Computed values

[DFT-r2SCAN] ZrSnTe in P4/nmm: bulk elastic modulus = 88 GPa
[DFT-r2SCAN] Ti3Ta2C4 in P-3m1: bulk elastic modulus = 261 GPa
[DFT (LDA)] La4PdCu3 in Pm: bulk elastic modulus = 64 GPa
[DFT-r2SCAN] ordered Ga0.5Al0.5Sb in R3m: bulk elastic modulus = 54 GPa
[DFT-r2SCAN] ZrMoSi in Pnma: bulk elastic modulus = 187 GPa
[r²SCAN+rVV10] Ag3BiSe3 in P-31m: bulk elastic modulus = 53 GPa
[DFT-r2SCAN] Sr2Ni9Ga in Cmmm: bulk elastic modulus = 123 GPa
[DFT-r2SCAN] L12 yttrium trialuminide in Pm-3m: bulk elastic modulus = 82 GPa
[DFT-r2SCAN] La3ScO6 in Ia-3: bulk elastic modulus = 124 GPa
[r²SCAN+rVV10] PrRhBr in P-3m1: bulk elastic modulus = 41 GPa
[DFT-r2SCAN] RaNb8O14 in Pbam: bulk elastic modulus = 191 GPa
[DFT-r2SCAN] Hf3PN in Cmcm: bulk elastic modulus = 194 GPa
[r²SCAN+rVV10] Ca2CdBi2 in Cmc21: bulk elastic modulus = 36 GPa
[DFT-r2SCAN] Zn2GeSiSb4 in I-4: bulk elastic modulus = 55 GPa
[r²SCAN+rVV10] Ag2GaAlS4 in I-4: bulk elastic modulus = 72 GPa
[r²SCAN+rVV10] Cs2SnSe3 in C2/m: bulk elastic modulus = 15 GPa
[r²SCAN+rVV10] ordered Bi2Te2.5S0.5 in R-3m: bulk elastic modulus = 30 GPa
[DFT-r2SCAN] CrCo in P4/mmm: bulk elastic modulus = 118 GPa
[DFT-r2SCAN] Hf4Mn2In5 in P2/m: bulk elastic modulus = 92 GPa
[DFT-r2SCAN] Co7Si16Bi in Fm-3m: bulk elastic modulus = 164 GPa
[DFT-r2SCAN] ordered GaAs0.75P0.25 in P-43m: bulk elastic modulus = 76 GPa
[DFT-PBEsol] AgHg2InTe4 in I-42m: bulk elastic modulus = 43 GPa
[DFT-r2SCAN] PtAg24Sn7 in Imm2: bulk elastic modulus = 93 GPa
[r²SCAN+U] Ba3NiTa2O9 (barium nickel tantalate) in P-3m1: bulk elastic modulus = 154 GPa
[DFT-r2SCAN] Li3LaP2 in P-3m1: bulk elastic modulus = 59 GPa
[r²SCAN+rVV10] ZnIrB4C16N16 in C2/m: bulk elastic modulus = 22 GPa
[DFT-r2SCAN] Zr4PtCu in I422: bulk elastic modulus = 131 GPa
[r²SCAN+rVV10] Cd3Se2S in Cc: bulk elastic modulus = 57 GPa
[r²SCAN+U] FeMoO4 (iron(II) molybdate) in P2/c: bulk elastic modulus = 147 GPa
[DFT-r2SCAN] V2Co21B6 in Fm-3m: bulk elastic modulus = 233 GPa
[DFT-r2SCAN] Mn8Si in Fmm2: bulk elastic modulus = 84 GPa
[r²SCAN+rVV10] hexagonal ZnIn2S4 in P-3m1: bulk elastic modulus = 39 GPa